Computed values

Task: estimate the r2SCAN meta-GGA result for hexagonal Pd6Ge2As (P-62m).
Answer: V/N 15.2 Å³ per atom

Q: What does r2SCAN meta-GGA give for CuAg4Au4 (I4/mmm)?
A: The volume-normalised absorption cross-section of a small spherical particle in water over 400–700 nm is 37 μm²/μm³ and the volume-normalised absorption cross-section of a small spherical particle in water over 700–1350 nm is 0.83 μm²/μm³.

Q: What does r2SCAN+rVV10 give for tetragonal ThAsTe (P4/nmm)?
A: The ρλ along the worst axis is 408 ×10⁻¹⁶ Ω m².

Task: estimate the r2SCAN+rVV10 result for Ti(HPO4)2·H2O (P21/c).
Answer: shear modulus G 34.6 GPa, modulus of elasticity in tension 76.5 GPa, ν 0.10, crystal density 2.72 g/cm³, bulk modulus 31.0 GPa and universal anisotropy index A^U 1.6
In experiments on it, the density is 2.61 g/cm³ (α).

Task: estimate the r2SCAN+U result for monoclinic RbCrV2O7 (rubidium chromium vanadium oxide) (P2/c).
Answer: 44 component of the elastic stiffness tensor in Voigt notation 67.5 GPa, 55 component of the elastic stiffness tensor in Voigt notation 29.3 GPa, 66 component of the elastic stiffness tensor in Voigt notation 40.9 GPa, 15 component of the elastic stiffness tensor in Voigt notation -3.5 GPa, 25 component of the elastic stiffness tensor in Voigt notation -10.6 GPa and 35 component of the elastic stiffness tensor in Voigt notation -22.1 GPa

Q: What does r2SCAN+rVV10 give for UCl3·6H2O (P2/c)?
A: The magnetic polarization J is 0.14 T.

Task: estimate the r2SCAN meta-GGA result for orthorhombic Sr2AgIn2 intermetallic (Amm2).
Answer: wavelength at the reflectance minimum 520 nm and reflectivity at the dip wavelength 43 %

Task: estimate the r2SCAN+rVV10 result for K2SnSeS (P21/m).
Answer: electron m* (∥ b) 0.21 m₀, electron effective mass at 16° from the c axis 0.95 m₀ and effective mass of conduction electrons along a direction inclined 16° to the reciprocal lattice vector a* 2.0 m₀